DFT results

At the HSE06 hybrid DFT level, BaMgAu2Zn in I-4m2, no. 119 shows a density of states N(E) averaged over approximately EF ± 0.2 eV of 0.382 states/eV per atom.